Calculated properties

[HSE06] magnesium oxide, F–H complex (F_O–H_i), in its lowest form at each charge (remark: the pair may not be bound; not checked against measurements): Ω_rel for q = +2 with EF at the valence-band maximum = 8.3 Å3, relaxation volume for q = +2, EF at the CBM = 29.0 Å3, minimum dE_f/dε over defect orientations for biaxial tensile strain in the (001) plane, q = +2, EF at the VBM = -122 meV/%, maximum dE_f/dε over defect orientations for biaxial tensile strain in the (001) plane, q = +2, EF at the VBM = -117 meV/%, dE_f/dε for uniaxial stress ∥ [110] (ε > 0 in tension, q = +2, EF = E_VBM, min. over orientations) = -77 meV/%, upper limit over orientations of the formation energy vs. tensile strain slope, uniaxial stress along [110], charge +2, Fermi energy at the valence band edge = -37 meV/%
[r²SCAN] Al2Ti [Cmmm, No. 65], interstitial C atom (C_i), with the a axis shorter than b: defect relaxation volume (216-site supercell) = 5.9 Å3, separation between the defect atom and its nearest Al neighbour = 2.01 Å, Bader charge of the C defect atom = -2.94 e
[HSE06] theta-alumina, Si–vacancy complex (Si_Al–V_O), in its lowest form at each charge (remark: not checked against measurements): Ω_rel for q = -1 with EF at the valence-band maximum = 0.0 Å3, relaxation volume for q = -1, EF at the CBM = -7.3 Å3, strain derivative of the defect formation energy, dE_f/dε, for biaxial tension in the (001) plane, q = -1, EF at the VBM = 3 meV/%, strain coefficient of the formation energy for uniaxial stress along [100], tension positive, charge state q = -1, EF = VBM = -25 meV/%
[r²SCAN] ZrSi2 [Cmcm], Zr on Si's site paired with interstitial Si, lowest such form found: defect relaxation volume (96-site supercell) = 26.6 Å3, Bader charge of the Zr antisite atom = 0.92 e, Bader charge on the interstitial Si atom = -0.46 e
[HSE06] polar orthorhombic hafnium oxide [Pca21, No. 29], C–Ti complex (C_O–Ti_Hf), in its lowest form at each charge (remark: not checked against measurements): Ω_rel for q = -2 with EF at the valence-band maximum = 4.4 Å3, relaxation volume for q = -2, EF at the CBM = 1.5 Å3, strain derivative of the defect formation energy, dE_f/dε, for biaxial tension in the (001) plane, q = -2, EF at the VBM = -54 meV/%, strain coefficient of the formation energy for uniaxial stress along [100], tension positive, charge state q = -2, EF = VBM = 10 meV/%
[DD-r2SCAN] β-Ga2O3 [C2/m], Pb on Ga's site, in its lowest form at each charge (remark: not checked against measurements): Ω_rel for q = +1 with EF at the valence-band maximum = 10.3 Å3, relaxation volume for q = +1, EF at the CBM = 17.5 Å3, strain derivative of the defect formation energy, dE_f/dε, for biaxial tension in the (001) plane, q = +1, EF at the VBM = -177 meV/%, strain coefficient of the formation energy for uniaxial stress along [100], tension positive, charge state q = +1, EF = VBM = -31 meV/%
[PBEsol] C54 titanium disilicide, Ti-site Ga (Ga_Ti) (remark: not checked against measurements): relaxation volume ΔV_rel = 2.9 Å3, slope of the defect formation energy versus biaxial strain in the (001) plane (tensile positive) = -3 meV/%, formation energy change per unit tensile strain under [100] uniaxial stress = 22 meV/%
[HSE06] anatase titanium dioxide [I41/amd, No. 141], interstitial C atom (C_i), in the lowest form on its migration path (remark: not checked against measurements): Ω_rel for q = +4 with EF at the valence-band maximum = 15.2 Å3, relaxation volume for q = +4, EF at the CBM = 14.3 Å3
[PBEsol] aluminum, Sn-vacancy complex (Sn_Al–V_Al), in the lowest form on its migration path (remark: this method missed its lab check): relaxation volume ΔV_rel = 5.0 Å3
[PBEsol] Au [Fm-3m], vanadium (V, which isn't a vacancy) on Au's site (remark: this method missed its lab check): relaxation volume ΔV_rel = -2.1 Å3, slope of the defect formation energy versus biaxial strain in the (111) plane (tensile positive) = 14 meV/%, formation energy change per unit tensile strain under [100] uniaxial stress = 2 meV/%
[HSE06] zinc blende Si0.5Ge0.5 [F-43m, No. 216], B–Sb complex (B_Si–Sb_Si), an ordered alloy, in its lowest form at each charge (remark: not checked against measurements): defect relaxation volume for q = 0 = -4.9 Å3, minimum dE_f/dε over defect orientations for biaxial tensile strain in the (001) plane, charge state 0 = 30 meV/%, largest (most positive or least negative) strain derivative of the formation energy among defect orientations, (001) biaxial tension, q = 0 = 36 meV/%, strain sensitivity of the defect formation energy under [110] uniaxial tensile stress, signed minimum over orientations (q = 0) = 11 meV/%, maximum ∂E_form/∂ε over orientations, uniaxial tension along [110] with lateral relaxation, charge state 0 = 18 meV/%
[r²SCAN] niobium [Im-3m, No. 229], off-center H on the Nb site: defect relaxation volume (216-site supercell) = -7.2 Å3, separation between the defect atom and its nearest Nb neighbour = 1.94 Å, off-centre displacement of the H defect atom from its site = 1.44 Å, Bader charge of the H defect atom = -0.59 e